We ran DFT (PBEsol) on Ge at the bcc Mo Σ11 (332)[1-10] symmetric tilt boundary (one solute atom per 0.93 nm²) (remark: the same calculation in r2SCAN missed its lab check) and found that its E_seg,min (from a bulk Mo substitutional site, negative if bound) is -0.56 eV.